First-principles data

- α-quartz SiO₂(0001) slab terminated with 9.7 fluorine atoms per nm², etch step (*O)2SiF2 + HCl(g) → (*O)SiClF2 + *OH (HCl breaking the Si-O back bond), computational cell spanning 1.44 nm² in the surface plane: r²SCAN+rVV10 (remark: so low a frequency is only rough) ν_imag(TS) (lower bound) 176 cm^-1
- H-terminated Si(100)-(2×1) (one H per dimer atom), etch step (*Si)SiH3 → *SiH + SiH2(g) (SiH2 leaving; once the site has reacted with 2 H2), computational cell spanning 1.18 nm² in the surface plane: r²SCAN+rVV10 (remark: the saddle covers only part of the step; so low a frequency is only rough) ν_imag(TS) (lower bound) 149 cm^-1
- dimerized Ge(100)-(2×1) with one OH at the same end of every dimer in the row and one H at the opposite end, etch step (*Ge)2(*GeH)Ge(OH) + HCl(g) → (*Ge)2(*GeH)GeCl + H2O(g) (HCl replacing OH), at the Ge that starts bonded to O at 1.80, Ge at 2.44, Ge at 2.45 and Ge at 2.52 Å, whose 1.80 Å bond breaks, 1.28 nm² cell: r²SCAN+rVV10 (remark: the saddle covers only a later part of the step; so low a frequency is only rough) ν_imag(TS) (lower bound) 77 cm^-1